DFT results

compound  case  method  remark  result
amorphous mixed oxide of indium, gallium and zinc in the atomic proportions 2:1:1  O atom (bonded to 1 Ga and 2 Zn; 2.37 Å from the defect) at interstitial H (charge -1; as H on metal; nearest metals In at 1.7 Å, Zn at 2.3 Å, Ga at 3.0 Å, In at 3.4 Å and In at 3.4 Å)  r2SCAN  not checked against measurements; a learned potential made the glass; usually not the lowest form at this charge; without the cell's charged background, about 0.2 eV higher per unit of positive charge; with the core hole its sign may differ  initial-state contribution to the O 1s binding energy shift from the average over O atoms in the defect-free film 0.01 eV; O 1s BE shift (initial state only, same atom, defective minus pristine) -0.17 eV
amorphous mixed oxide of indium, gallium and zinc in the atomic proportions 4:2:3  O atom (neighbours Zn at 1.95 Å (which has 4 O), Zn at 2.04 Å (4 O), In at 2.13 Å (6 O), In at 2.32 Å (6 O)), defect-free, quenched sample 5  r2SCAN  not checked against measurements; a learned potential made the glass  initial-state contribution to the O 1s binding energy shift from the average over O atoms in the defect-free film -0.06 eV
a-InGaZnO4 (low density, 5.24 g/cc)  O atom (bonded to 1 Ga and 3 Zn; 3.49 Å from the defect) at interstitial H (charge +1; as a hydroxyl; nearest metals Ga at 2.3 Å, Zn at 2.6 Å, In at 2.6 Å, Zn at 3.1 Å and Zn at 3.4 Å)  r2SCAN  not checked against measurements; a learned potential made the glass; without the cell's charged background, about 0.2 eV higher per unit of positive charge; with the core hole its sign may differ  initial-state contribution to the O 1s binding energy shift from the average over O atoms in the defect-free film 0.05 eV; O 1s BE shift (initial state only, same atom, defective minus pristine) 0.19 eV
amorphous Ga2O3  O atom (bonded to 3 Ga; 2.20 Å from the defect) at an O vacancy holding two H (charge +2; as one H on metal and a hydroxyl; the missing O was bonded to 4 Ga; nearest metals Ga at 1.8 Å, Ga at 2.1 Å, Ga at 2.2 Å, Ga at 2.4 Å and Ga at 3.3 Å)  r2SCAN  not checked against measurements; a learned potential made the glass; without the cell's charged background, about 0.2 eV higher per unit of positive charge; with the core hole its sign may differ  initial-state contribution to the O 1s binding energy shift from the average over O atoms in the defect-free film -0.06 eV; O 1s BE shift (initial state only, same atom, defective minus pristine) 0.68 eV
model 2 of the amorphous SiO2/amorphous InGaZnO4 heterostructure  model's only O atom bonded to three Zn and one Ga in the amorphous InGaZnO4 in a stack  PBEsol on HSE06 geometries  atoms' shifts narrowly missed their lab check; one small model of the interface  initial-state O 1s core-level shift relative to the mean line inside amorphous InGaZnO4 -0.24 eV
amorphous In-Ga oxide (In:Ga = 1:5)  O atom (bonded to 1 In and 3 Ga; 3.97 Å from the defect) at an O vacancy holding one H (charge -1; as H on metal; the missing O was bonded to 3 Ga; nearest metals Ga at 1.9 Å, Ga at 2.0 Å, Ga at 2.6 Å, Ga at 3.2 Å and Ga at 3.4 Å)  r2SCAN  not checked against measurements; a learned potential made the glass; metals trap two of the electrons, and in HSE06 such forms are almost never as stable as charge +1; without the cell's charged background, about 0.2 eV higher per unit of positive charge; with the core hole its sign may differ  initial-state contribution to the O 1s binding energy shift from the average over O atoms in the defect-free film 0.43 eV; O 1s BE shift (initial state only, same atom, defective minus pristine) 0.04 eV
amorphous indium-gallium oxide (1:1 In:Ga)  O atom (bonded to 1 In and 2 Ga; to 2 In and 2 Ga without the defect; 3.22 Å from the defect) at an O vacancy (charge 0; the missing O was bonded to 1 In and 2 Ga; nearest metals Ga at 1.6 Å, In at 2.2 Å, Ga at 3.1 Å, Ga at 3.7 Å and In at 3.8 Å)  r2SCAN  not checked against measurements; a learned potential made the glass; with the core hole its sign may differ  initial-state contribution to the O 1s binding energy shift from the average over O atoms in the defect-free film -0.14 eV; O 1s BE shift (initial state only, same atom, defective minus pristine) -0.24 eV
amorphous indium-zinc oxide (1:1 In:Zn)  O atom (neighbours In at 2.05 Å (which has 5 O), In at 2.09 Å (5 O), In at 2.18 Å (6 O); 2.54 Å from the defect) at an O vacancy (charge 0; the missing O was bonded to 4 In; nearest metals In at 1.9 Å, In at 2.1 Å, In at 2.2 Å, In at 2.4 Å and Zn at 3.5 Å)  r2SCAN  not checked against measurements; a learned potential made the glass; it may ionize in a larger cell; with the core hole its sign may differ  initial-state contribution to the O 1s binding energy shift from the average over O atoms in the defect-free film -0.04 eV; O 1s BE shift (initial state only, same atom, defective minus pristine) 0.40 eV
amorphous indium-gallium oxide (3:1 In:Ga)  O atom (bonded to 3 In; 2.78 Å from the defect) at an O vacancy holding two H (charge 0; as two H on metals; the missing O was bonded to 3 In; nearest metals In at 1.9 Å, In at 2.1 Å, In at 2.1 Å, In at 3.7 Å and In at 3.7 Å)  r2SCAN  not checked against measurements; a learned potential made the glass; with the core hole its sign may differ  initial-state contribution to the O 1s binding energy shift from the average over O atoms in the defect-free film -0.11 eV; O 1s BE shift (initial state only, same atom, defective minus pristine) 0.07 eV
amorphous mixed oxide of indium, gallium and zinc in the atomic proportions 2:1:2  O atom (bonded to 4 In and 1 Zn; 3.76 Å from the defect) at an O vacancy holding one H (charge -1; as H on metal; the missing O was bonded to 2 Ga and 1 Zn; nearest metals Zn at 1.7 Å, Ga at 1.8 Å, Ga at 2.6 Å, Zn at 2.9 Å and In at 3.2 Å)  r2SCAN  not checked against measurements; a learned potential made the glass; it may ionize in a larger cell; metals trap two of the electrons, and in HSE06 such forms are almost never as stable as charge +1; includes a lasting rearrangement of the glass; without the cell's charged background, about 0.2 eV higher per unit of positive charge; with the core hole its sign may differ  initial-state contribution to the O 1s binding energy shift from the average over O atoms in the defect-free film -0.08 eV; O 1s BE shift (initial state only, same atom, defective minus pristine) 0.06 eV
amorphous mixed oxide of indium, gallium and zinc in the atomic proportions 1:1:4  O atom (bonded to 1 Ga and 3 Zn; 3.04 Å from the defect) at an O vacancy (charge 0; the missing O was bonded to 1 Ga and 2 Zn; nearest metals Ga at 1.5 Å, Zn at 1.7 Å, Zn at 1.7 Å, Zn at 3.4 Å and Zn at 3.4 Å)  r2SCAN  not checked against measurements; a learned potential made the glass; with the core hole its sign may differ  initial-state contribution to the O 1s binding energy shift from the average over O atoms in the defect-free film 0.25 eV; O 1s BE shift (initial state only, same atom, defective minus pristine) -0.02 eV
amorphous mixed oxide of indium, gallium and zinc in the atomic proportions 3:1:2  O atom (bonded to 2 In, 1 Ga and 1 Zn; 3.04 Å from the defect) at an O vacancy holding two H (charge +2; as one H on metal and a hydroxyl; the missing O was bonded to 2 In and 1 Ga; nearest metals In at 2.1 Å, In at 2.4 Å, Ga at 2.4 Å, Ga at 3.2 Å and Zn at 3.5 Å)  r2SCAN  not checked against measurements; a learned potential made the glass; without the cell's charged background, about 0.2 eV higher per unit of positive charge; with the core hole its sign may differ  initial-state contribution to the O 1s binding energy shift from the average over O atoms in the defect-free film 0.61 eV; O 1s BE shift (initial state only, same atom, defective minus pristine) 0.11 eV
amorphous mixed oxide of indium, gallium and zinc in the atomic proportions 1:3:6  O atom (bonded to 1 In and 2 Zn; 2.99 Å from the defect) at an O vacancy (charge 0; the missing O was bonded to 1 In, 2 Ga and 1 Zn; nearest metals Ga at 1.7 Å, Ga at 1.7 Å, Zn at 1.8 Å, In at 2.7 Å and Ga at 3.2 Å)  r2SCAN  not checked against measurements; a learned potential made the glass; with the core hole its sign may differ  initial-state contribution to the O 1s binding energy shift from the average over O atoms in the defect-free film -0.55 eV; O 1s BE shift (initial state only, same atom, defective minus pristine) 0.12 eV
amorphous indium-zinc oxide (1:5 In:Zn)  O atom (bonded to 3 Zn; to 1 In and 3 Zn without the defect; 1.58 Å from the defect) at interstitial H (charge -1; as a hydroxyl; nearest metals Zn at 2.3 Å, Zn at 2.3 Å, In at 2.5 Å, Zn at 2.6 Å and Zn at 2.6 Å)  r2SCAN  not checked against measurements; a learned potential made the glass; it may ionize in a larger cell; metals trap two of the electrons, and in HSE06 such forms are almost never as stable as charge +1; includes a lasting rearrangement of the glass; without the cell's charged background, about 0.2 eV higher per unit of positive charge; with the core hole its sign may differ  initial-state contribution to the O 1s binding energy shift from the average over O atoms in the defect-free film -0.30 eV; O 1s BE shift (initial state only, same atom, defective minus pristine) -0.21 eV
amorphous mixed oxide of indium, gallium and zinc in the atomic proportions 1:3:2  O atom (bonded to 2 Ga and 1 Zn; 3.15 Å from the defect) at an O vacancy holding one H (charge +1; as H on metal; the missing O was bonded to 1 In, 1 Ga and 1 Zn; nearest metals Zn at 1.8 Å, In at 2.2 Å, Ga at 2.7 Å, Zn at 3.3 Å and Zn at 3.7 Å)  r2SCAN  not checked against measurements; a learned potential made the glass; without the cell's charged background, about 0.2 eV higher per unit of positive charge; with the core hole its sign may differ  initial-state contribution to the O 1s binding energy shift from the average over O atoms in the defect-free film 0.30 eV; O 1s BE shift (initial state only, same atom, defective minus pristine) 0.06 eV
amorphous mixed oxide of indium, gallium and zinc in the atomic proportions 2:3:1  O atom (bonded to 1 In, 1 Ga and 1 Zn; 2.54 Å from the defect) at interstitial H (charge -1; as H on metal; nearest metals Ga at 1.6 Å, Zn at 1.7 Å, Ga at 2.5 Å, Ga at 3.0 Å and In at 3.0 Å)  r2SCAN  not checked against measurements; a learned potential made the glass; usually not the lowest form at this charge; includes a lasting rearrangement of the glass; without the cell's charged background, about 0.2 eV higher per unit of positive charge; with the core hole its sign may differ  initial-state contribution to the O 1s binding energy shift from the average over O atoms in the defect-free film -0.48 eV; O 1s BE shift (initial state only, same atom, defective minus pristine) -0.21 eV
amorphous gallium-zinc oxide (1:1 Ga:Zn)  O atom (bonded to 2 Ga and 1 Zn; 3.33 Å from the defect) at an O vacancy holding one H (charge +1; as H on metal; the missing O was bonded to 1 Ga and 3 Zn; nearest metals Zn at 1.7 Å, Zn at 1.8 Å, Zn at 2.6 Å, Ga at 3.2 Å and Ga at 3.2 Å)  r2SCAN  not checked against measurements; a learned potential made the glass; includes a lasting rearrangement of the glass; without the cell's charged background, about 0.2 eV higher per unit of positive charge; with the core hole its sign may differ  initial-state contribution to the O 1s binding energy shift from the average over O atoms in the defect-free film 0.34 eV; O 1s BE shift (initial state only, same atom, defective minus pristine) 0.32 eV
amorphous mixed oxide of indium, gallium and zinc in the atomic proportions 5:1:3  O atom (bonded to 2 In, 1 Ga and 1 Zn; 3.76 Å from the defect) at interstitial H (charge -1; as H on metal; nearest metals In at 1.8 Å, Zn at 1.9 Å, In at 2.3 Å, Ga at 2.5 Å and Zn at 3.4 Å)  r2SCAN  not checked against measurements; a learned potential made the glass; usually not the lowest form at this charge; without the cell's charged background, about 0.2 eV higher per unit of positive charge; with the core hole its sign may differ  initial-state contribution to the O 1s binding energy shift from the average over O atoms in the defect-free film 0.18 eV; O 1s BE shift (initial state only, same atom, defective minus pristine) -0.22 eV
amorphous In-Ga-Zn oxide (In:Ga:Zn = 4:1:1)  O atom (bonded to 2 In and 1 Zn; to 3 In and 1 Zn without the defect; 3.65 Å from the defect) at interstitial H (charge -1; as a hydroxyl; nearest metals Ga at 2.4 Å, In at 2.6 Å, In at 2.7 Å, In at 2.8 Å and In at 3.2 Å)  r2SCAN  not checked against measurements; a learned potential made the glass; metals trap two of the electrons, and in HSE06 such forms are almost never as stable as charge +1; includes a lasting rearrangement of the glass; without the cell's charged background, about 0.2 eV higher per unit of positive charge; with the core hole its sign may differ  initial-state contribution to the O 1s binding energy shift from the average over O atoms in the defect-free film -1.03 eV; O 1s BE shift (initial state only, same atom, defective minus pristine) -1.26 eV
amorphous indium-zinc oxide (5:1 In:Zn)  O atom (bonded to 3 In; 3.50 Å from the defect) at an O vacancy (charge 0; the missing O was bonded to 4 In; nearest metals In at 1.8 Å, In at 2.0 Å, In at 2.8 Å, In at 2.8 Å and In at 3.7 Å)  r2SCAN  not checked against measurements; a learned potential made the glass; the structure isn't a minimum in HSE06; it may ionize in a larger cell; includes a lasting rearrangement of the glass; with the core hole its sign may differ  initial-state contribution to the O 1s binding energy shift from the average over O atoms in the defect-free film -0.27 eV; O 1s BE shift (initial state only, same atom, defective minus pristine) -0.14 eV
amorphous mixed oxide of indium, gallium and zinc in the atomic proportions 10:1:1  O atom (bonded to 2 In and 1 Ga; 3.60 Å from the defect) at an O vacancy holding one H (charge +1; as H on metal; the missing O was bonded to 3 In; nearest metals In at 2.1 Å, In at 2.2 Å, In at 2.3 Å, In at 3.5 Å and In at 3.8 Å)  r2SCAN  not checked against measurements; a learned potential made the glass; without the cell's charged background, about 0.2 eV higher per unit of positive charge; with the core hole its sign may differ  initial-state contribution to the O 1s binding energy shift from the average over O atoms in the defect-free film 0.25 eV; O 1s BE shift (initial state only, same atom, defective minus pristine) 0.08 eV
amorphous mixed oxide of indium, gallium and zinc in the atomic proportions 1:1:2  O atom (bonded to 1 Ga and 3 Zn; 2.99 Å from the defect) at an O vacancy (charge 0; the missing O was bonded to 1 In, 1 Ga and 2 Zn; nearest metals Zn at 1.6 Å, In at 1.9 Å, Zn at 2.3 Å, Ga at 2.5 Å and Zn at 3.2 Å)  r2SCAN  not checked against measurements; a learned potential made the glass; it may ionize in a larger cell; includes a lasting rearrangement of the glass; with the core hole its sign may differ  initial-state contribution to the O 1s binding energy shift from the average over O atoms in the defect-free film -0.17 eV; O 1s BE shift (initial state only, same atom, defective minus pristine) -0.08 eV
amorphous indium-zinc oxide (1:2 In:Zn)  O atom (bonded to 4 Zn; 3.19 Å from the defect) at interstitial H (charge -1; as a hydroxyl; nearest metals Zn at 2.5 Å, Zn at 2.5 Å, Zn at 2.7 Å, In at 2.9 Å and Zn at 3.1 Å)  r2SCAN  not checked against measurements; a learned potential made the glass; it may ionize in a larger cell; metals trap two of the electrons, and in HSE06 such forms are almost never as stable as charge +1; includes a lasting rearrangement of the glass; without the cell's charged background, about 0.2 eV higher per unit of positive charge; with the core hole its sign may differ  initial-state contribution to the O 1s binding energy shift from the average over O atoms in the defect-free film -0.18 eV; O 1s BE shift (initial state only, same atom, defective minus pristine) 0.26 eV